Crystal & Symmetry & Functional & Result \\
\hline
YMnCo2B2 & P6/mmm & DFT (r2SCAN) & shear modulus 123 GPa; Young's modulus 301 GPa \\
N9 Na2 Ni1 Ti6 & C2/m & DFT (r2SCAN) & bulk modulus 180 GPa \\
Al1 Cd1 Sb1 Se1 & R3m & r2SCAN+rVV10 & shear modulus 23 GPa; Young's modulus 61 GPa \\
chalcopyrite magnesium silicon nitride & - & hybrid DFT (HSE06) & net magnetic moment 0.00 μB per atom \\
Mg1 O4 Y2 & P2$_1$/m & DFT (r2SCAN) & theoretical least direct gap 3.99 eV \\
In1 Li1 Mn2 & F-43m & DFT (r2SCAN) & formation energy -0.14 eV per atom \\
Ca2 Co1 Fe2 N3 & Cmm2 & DFT (r2SCAN) & net magnetic moment 0.00 μB per atom \\
Mg1 O6 Y2 Zr1 & R3 & DFT (r2SCAN) & formation energy -3.58 eV per atom \\
Co2 Ru1 Sb4 & I4/mmm & r2SCAN+rVV10 & density 8.91 g/cm³; energy above competing phases 329 meV/atom; cohesive energy 3.84 eV/atom; states at Fermi level 0.49 per eV per atom \\
BeB2O4 & I-42d & DFT (r2SCAN) & net magnetic moment 0.00 μB per atom \\
NaBiO2 & R-3m & r2SCAN+rVV10 & formation energy -1.42 eV per atom \\
Ag4 Ba1 Bi4 Sr3(11-1) slab & P2/m & r2SCAN+rVV10 & surface energy 0.69 J/m² \\